| Compound | System | Method | Remark | non-dissociative adsorption energy (negative if bound) [eV] |
|---|---|---|---|---|
| methylated a-SiO$_2$ (SiOCH model) with 2.8 Si-CH$_3$ and 1.4 OH per nm² | diethyl sulfide adsorbed, 1.45 nm² of surface per supercell | optB88-vdW//r2SCAN+rVV10 | not checked against measurements; one patch of a glass that a learned potential made; the slab may have a lower form | -0.94 |